crystal	symmetry	method	result
Cs$_2$Al$_2$P$_2$S	C2/m, monoclinic	DFT (PBEsol)	static dielectric constant 10.9
MgLaCu$_2$Ge$_2$	P-3m1, trigonal	DFT (r2SCAN)	density 6.526 g/cm³; mean distance to the nearest neighbour 2.623 Å; lattice constant a 4.220 Å; lattice constant c 7.187 Å; mean distance from the Cu site to its 7 nearest neighbours 2.630 Å